Calculated properties

According to DFT-HSE06, SrMg3Si4O12 (C2) has a calculated least direct gap of 6.55 eV and a calculated band gap with spin-orbit coupling of 6.55 eV.